the gas-phase ligand exchange Ta(N(CH3)2)5 + Al(CH3)3 → Ta(N(CH3)2)4(CH3) + Al(N(CH3)2)(CH3)2 by r2SCAN-D4//ωB97X-D3(BJ) (remark: not checked against measurements) => H(products) − H(reactants) at 298 K -5.6 kJ mol⁻¹
AuAl2 (space group Fm-3m, no. 225), rhodium diffusion by exchange with a vacancy, on the Al sublattice, in a pair with one Al vacancy by RPBE on r2SCAN geometries (remark: not checked against measurements) => binding energy of the solute–vacancy pair (positive values mean binding) 1.23 eV
monoclinic HfO2, niobium incorporated on the hafnium sublattice adjacent to aluminum incorporated on the hafnium sublattice, charge +1, spin 1/2, about C1 symmetry, nucleus: O with 1 Al at 2.07 Å and 2 Hf at 2.28 to 2.32 Å, with the most spin by HSE (remark: a lower, rearranged state exists) => principal component of A(¹⁷O) with the smallest absolute value 76.7 MHz, ¹⁷O HFC principal value Aii (second largest in magnitude) 77.6 MHz, principal component of A(¹⁷O) with the largest absolute value -307 MHz, core-polarisation term of the isotropic ¹⁷O HFCC 109 MHz
InGaZnO4 (amorphous, low density, 5.53 g/cm³), In atom (with a share of the trapped electrons; neighbours O at 2.18, 2.20, 2.29, 2.33 and 2.41 Å; nearest metal In at 3.11 Å; 1.89 Å from the defect) at an O vacancy with one H 2.6 Å away (charge -1; as H on metal; the missing O was bonded to 2 In and 1 Zn; the metals nearest to the vacant site are In at 1.5 Å, In at 1.9 Å, Zn at 3.3 Å, Zn at 3.4 Å and Zn at 3.5 Å) by r2SCAN ΔSCF (remark: not checked against measurements; a learned potential made the glass; the structure isn't a minimum in HSE06; metals trap two of the electrons, and in HSE06 such forms are almost never as stable as charge +1; without the cell's charged background, about 0.2 eV higher per unit of positive charge) => ΔBE(In 3d) relative to the In mean in the defect-free film 0.04 eV
TaN (space group P-62m), interstitial Br, Br takes a site of N and pushes that atom out, under 1 bar of Br2, if no compound forms by r²SCAN (remark: not checked against measurements; the small cell strains the interstitial, raising its energy) => log₁₀ solubility of Br (Br/host atomic ratio) at 100 °C -128.6, log₁₀ solubility of Br (Br/host atomic ratio) at 400 °C -73.7, log₁₀ solubility of Br (Br/host atomic ratio) at 800 °C -48.1
reaction Rh(EtCp)(CO)2* → Rh(EtCp)(CO)* + CO* on Rh(111) precovered with 7.6 CO per nm², simulation cell of 1.57 nm² in the surface plane by rev-vdW-DF2 (remark: this method missed its lab check on clean surfaces' barriers; any barrier to entering the layer is left out) => transition-state energy relative to the gas-phase reactant -2.91 eV
tetragonal GeO2, nitrogen incorporated on the oxygen sublattice adjacent to arsenic incorporated on the germanium sublattice, charge +1, spin 1/2, about Cs symmetry, nucleus: Ge with 5 O at 1.85 to 1.94 Å and 1 N at 1.93 Å, 1.93 Å from the atom with the most spin by HSE => e²qQ/h of ⁷³Ge 31.4 MHz, η 0.13, spin density integrated over the atom's Voronoi cell -0.007 electrons, local s-channel spin population (PAW-sphere projection) -0.005 electrons, local p-channel spin population (PAW-sphere projection) -0.009 electrons, d-orbital spin population in the atom's PAW sphere 0.001 electrons
amorphous oxide with a metal composition of In:Ga:Zn = 1:2:1, Ga atom (bonded to 4 O at 1.82 to 1.86 Å), non-defective cell, melt-quench realization 7 by HSE06 on r2SCAN geometries (remark: such values missed their lab check; a learned potential made the glass) => nuclear quadrupole coupling constant C_Q of ⁷¹Ga 12.1 MHz
niobium-doped cubic SrTiO3 (space group Pm-3m), 12.5% Ti-site substitution, 2.1×10²¹ cm⁻³, neutral dopants on a regular lattice, r2SCAN cell of the dopant-free crystal, SOC off by HSE06 on r2SCAN geometries (remark: not checked against measurements; forms that distort the whole host were lower) => ΔE_VBM (doped minus undoped, host cores aligned) -0.175 eV, fraction of spectral weight preserved at the valence band edge 100 %, Nb character of the VBM 0.0 %, CBM shift upon doping, with host-core alignment -0.121 eV, Bloch spectral weight of the CB edge 79 %, Nb contribution to the conduction band minimum 20 %
ordered Ga0.75Al0.25P (space group P-43m, no. 215), lanthanum incorporated on the gallium sublattice, ordered alloy by DD-RSH-CAM => closest lanthanum–phosphorus distance, charge state +1 2.72 Å, La off-site displacement, q = +1 0.59 Å, closest lanthanum–phosphorus distance, charge state 0 2.74 Å, La off-site displacement, q = 0 0.14 Å
(101)-oriented alpha-cristobalite SiO2 with 4.9 Q3 Si-OH surface sites per nm², band of the O-H stretch of weakly hydrogen-bonded OH bonded to Si (the higher in wavenumber of 2 such; one mode per cell) at the reacting site after the step Mg-O-H* + HfCl4 → Mg-O-HfCl3* + HCl (earlier: MgCp2 binds at O-H and loses Cp as CpH, then H2O replaces the grafted group's Cp with OH, releasing CpH), lateral cell size 1.6 nm² by rev-vdW-DF2 (remark: such values missed their lab check in r2SCAN+rVV10; the product may have lower forms) => harmonic frequency 3649 cm⁻¹
TiSi2 (space group Cmcm), cleavage on the (011) plane, C49 structure, axes a < c < b, a corrugated cut whose sides interlock by 0.40 Å, with Si outermost on both sides by r²SCAN => longitudinal stiffness coefficient C_nnnn along the plane normal n 326 GPa
bare rutile SnO2(110), reaction Sn(dmae)2* + Hdmae(g) → Sn(dmae)3* + H* (on O) (dmae = 2-dimethylaminoethoxide) at a top Sn atom (originally bonded to 5 O), 1.29 nm² cell by rev-vdW-DF2//r2SCAN+rVV10 (remark: not checked against measurements; a state may be metastable; crowded by its periodic images; sensitive to the slab's thickness; the last uptake includes an O atom's return to its site) => reaction energy of ligand uptake -2.13 eV
amorphous oxide with a metal composition of In:Ga:Zn = 5:1:6, 13 O atoms (those within 4 Å of the defect) at an O vacancy (charge 0; the missing O was bonded to 2 In and 2 Zn; nearest metals In at 1.7 Å, Zn at 1.7 Å, In at 2.4 Å, Zn at 2.7 Å and Zn at 3.1 Å) by r²SCAN (remark: not checked against measurements; a learned potential made the glass) => average initial-state O 1s core-level binding energy shift relative to the same atoms in the defect-free structure 0.05 eV
amorphous oxide with a metal composition of In:Ga:Zn = 1:4:1, O atom (bonded to 1 In, 1 Ga and 1 Zn at 1.85 to 2.04 Å), non-defective cell, melt-quench realization 6 by r²SCAN (remark: such values missed their lab check; a learned potential made the glass) => electric quadrupole coupling constant C_Q of the O-17 nucleus 4.63 MHz, quadrupole asymmetry parameter η 0.38
H/Ge(001)-(2×1), reaction CH3(g) + H* → CH4(g) (abstraction by a radical) at a surface Ge atom, 2.56 nm² slab cell by transition-state theory on RPBE//r2SCAN+rVV10 (remark: r2SCAN+rVV10 missed its lab check on barriers) => common logarithm of the barrier-crossing frequency per free site, in s⁻¹, from the gas at 1 Torr and 300 °C 3.1, common logarithm of the barrier-crossing frequency per free site, in s⁻¹, from the gas at 1 Torr and 400 °C 3.3, common logarithm of the barrier-crossing frequency per free site, in s⁻¹, from the gas at 1 Torr and 500 °C 3.4